Computed values

DFT-r2SCAN predicts that K2 Mg1 S1 Te2 Zn1 (Cm, No. 8) (remark: without LO-TO splitting) has a highest optical phonon frequency at Γ of 392 1/cm. DFT-r2SCAN gives intermetallic CoPd5 (P-62m, No. 189) a volume of 14 Å3/atom. PET-OMAD-S+D3(BJ) (machine-learned potential) gives gamma-indium monoselenide (R3m, No. 160) (+3% shear strain between [1-100] and [0001]) a frequency of the lowest Γ-point optical mode (negative values denote imaginary frequencies) of 42.87 1/cm. DFT (LDA) gives the magnesium zirconium nitride MgZr3N (Pmmm, No. 47) a frequency of the lowest Γ-point optical mode (negative values denote imaginary frequencies) of 132.0 1/cm. HSEsol predicts that SrO2 (strontium peroxide) (Cmcm, No. 63) (+0.75% uniaxial strain along [001]) has a theoretical E_g of 4.3 eV. PET-OMat-S (machine-learned potential) gives Al2 As1 In2 Sb3 (C2, No. 5) a polycrystalline longitudinal sound velocity of 4.030 km/s, a polycrystalline transverse sound velocity of 2.253 km/s and a Debye temperature from elastic constants of 236.9 K. rVV10 predicts that ZrIBr2 (Ama2) has an E_f of -1.5 eV per atom. DFT-HSE06 predicts that Li2CdSiSe3Te (Cm) has an E_f of -0.9 eV per atom.